SmCoGe₂ (Cmcm, orthorhombic) by DFT-r2SCAN (remark: 4f moments left out) -> total magnetic moment per atom 0.00 Bohr magnetons per atom